wurtzite AlN with Sc on 16.7% of the cation sites, stress-free, one quasi-random Al40Sc8N48 cell by DFT-LDA (remark: the same calculation in HSE06 missed its lab check) => calculated bandgap energy (counting any defect levels) 3.73 eV